Calculated properties

a shorted capacitor of wurtzite Al0.67Sc0.33N (0001) on Pt(111) and under Pd(111), 8 cation planes thick, ordered alloy with zigzag chains of the rarer cation, fcc Pt and fcc Pd strained to fit the film, abrupt single-domain model, polarized toward the top interface, planes counted from the interface that the polarization points away from by r2SCAN+rVV10 (remark: not checked against measurements) -> Fermi-level density of states of cation layer 1 0.020 per eV per cation, Fermi-level density of states of cation layer 2 0.0029 per eV per cation, Fermi-level density of states of cation layer 3 0.00036 per eV per cation, Fermi-level density of states of cation layer 4 9.6e-05 per eV per cation, Fermi-level density of states of cation layer 5 0.00033 per eV per cation, Fermi-level density of states of cation layer 6 0.00087 per eV per cation
short-circuited RuO$_{2}$(100)/Hf$_{0.5}$Zr$_{0.5}$O$_{2}$(001)/RuO$_{2}$(100) capacitor with a polar Pca2_1 film and O-terminated electrodes, 8 cation planes thick, ordered alloy, rutile RuO2 strained to fit the film, abrupt single-domain model, polarization counted from cubic fluorite, with 1/2 O removed and 1/2 F added for each outermost cation at its top interface, polarized toward the top interface, planes counted from the interface that the polarization points away from by r2SCAN+rVV10 (remark: not checked against measurements; an electrode reconstructed) -> Fermi-level density of states of cation layer 1 0.058 per eV per cation, Fermi-level density of states of cation layer 2 0.0034 per eV per cation, Fermi-level density of states of cation layer 3 0.00044 per eV per cation, Fermi-level density of states of cation layer 4 3.1e-05 per eV per cation, Fermi-level density of states of cation layer 5 9.2e-06 per eV per cation, Fermi-level density of states of cation layer 6 9e-05 per eV per cation
short-circuited TiN(111)/Hf$_{0.5}$Zr$_{0.5}$O$_{2}$(001)/TiN(111) capacitor with a polar Pca2_1 film and Ti-terminated electrodes, 8 cation planes thick, ordered alloy, rock-salt TiN strained to fit the film, single domain, polarization counted from cubic fluorite, with Sn in place of all the outermost cations at its top interface, polarized toward the top interface, planes counted from the interface that the polarization points away from by r2SCAN+rVV10 (remark: not checked against measurements; an interface reacted) -> Fermi-level density of states of cation layer 1 0.19 per eV per cation, Fermi-level density of states of cation layer 2 0.0090 per eV per cation, Fermi-level density of states of cation layer 3 0.00095 per eV per cation, Fermi-level density of states of cation layer 4 8e-05 per eV per cation, Fermi-level density of states of cation layer 5 0.00010 per eV per cation, Fermi-level density of states of cation layer 6 0.0011 per eV per cation
a shorted capacitor of polar (Pca21) ZrO2 (001) between IrAl(110) electrodes, 8 cation planes thick, CsCl-type IrAl strained to fit the film, abrupt single-domain model, polarization counted from cubic fluorite, polarized from bottom to top, with one O moved from the film's outermost layer into the electrode at the top interface, one per 80 Å², neutral cell, planes counted from the interface that the polarization points away from by r2SCAN+rVV10 (remark: not checked against measurements) -> Fermi-level density of states of cation layer 1 0.056 per eV per cation, Fermi-level density of states of cation layer 2 0.0025 per eV per cation, Fermi-level density of states of cation layer 3 0.00019 per eV per cation, Fermi-level density of states of cation layer 4 1.5e-05 per eV per cation, Fermi-level density of states of cation layer 5 3.4e-05 per eV per cation, Fermi-level density of states of cation layer 6 0.00038 per eV per cation